The Sn_Si–Siᵢ center in elemental silicon (Si) (charge +1, spin 1/2, about Cs symmetry, nucleus: Si with 6 Si at 2.43 to 2.77 Å and 1 Sn at 2.68 Å, part of the defect and with the most spin) was studied in HSE (remark: this charge is never the stable one; the isotropic part lacks core polarization), where its isotropic hyperfine interaction with the ²⁹Si nucleus equals -74.3 MHz and its silicon-29 dipolar hyperfine coupling constant (A∥ − A_iso)/2 equals -29.1 MHz.